Computed values

Within PBEsol, Cd substituting for Ga (site 3 of 5) in Rh3Ga5 [P-1] (1 in 20) is found to have a DOS near EF (about ±0.4 eV) of 0.280 states/eV per atom.
Within r2SCAN, the monoclinic Cd3Mg2Se2Te3 (010) surface [Cm] (4.5 Å film) is found to have a CBM depth below vacuum of 3.20 eV.
An isolated sheet of monoclinic MoNbS2Se2 [C2/m] (1 layer) was studied in HSE06+D3(BJ), where its DOS near EF (about ±0.2 eV) equals 0.320 states/eV per atom.
Within OFR2, cubic Cu5Ti [F-43m] is found to have a DOS near EF (about ±0.4 eV) of 0.586 states/eV per atom.
Within r2SCAN, the (11-20) surface of AgMnSe2 [R3m] (7.3 Å film) (remark: not the ground state) is found to have a surface formation energy of 0.37 J m-2.
A (001)-cut slab of Ga2NY4 (about 15 Å thick (on the ordered crystal's own axes), with Sc for the outermost Y) was studied in PBEsol, where its workfunction equals 3.03 eV.
the monoclinic Ag2AlMn2S6 (010) surface [C2/m] (10.1 Å film) was studied in HSEsol (remark: doubtful), where its CBM depth below vacuum equals 5.35 eV.
Ba2SrIn2As2P2 [Cm] was studied in r2SCAN (remark: doubtful), where its electron effective mass equals 0.32 m0.
Within OFR2, the (100) surface of HfO2 [C2/m] (10.3 Å film) is found to have a calculated VBM–CBM gap of 4.25 eV. In experiments on bulk HfO2 (monoclinic, P21/c), the band gap is 5.8 eV.
Within HSE06, the monoclinic NbW4 (110) surface [C2/m] (12.7 Å film) (remark: doubtful: it includes the strain energy of another functional's geometry) is found to have a surface formation energy of 3.87 J m-2.
Within HSE06+D3, monoclinic Bi6S4Se2Te3 [Cm] is found to have a mean atomic volume of 29.8 Å³/atom.
Se substituting for As in In2PAs [P4/mmm] (1 in 8) was studied in PET-OMAD-S (machine-learned potential), where its substitution energy equals -0.97 eV.
monoclinic Se2Te [C2/m] was studied in rVV10 (remark: doubtful: the gap is so narrow that the bands may be crossed or inverted), where its calculated VBM–CBM gap equals 0.04 eV.
Sc4TaP4N [Immm] was studied in vdW-DF2, where its calculated VBM–CBM gap equals 0.00 eV.
Within PET-OMAD-S (machine-learned potential), the orthorhombic In4IrLa (001) surface [Pmma] (7.4 Å film) is found to have a surface formation energy of 0.80 J m-2.
Li substituting for Mg (next to 1 Ca and 11 Mg) in CaMg8 [I4/mmm] (1 in 24) was studied in PET-OMAD-S (machine-learned potential), where its substitution energy equals -0.04 eV.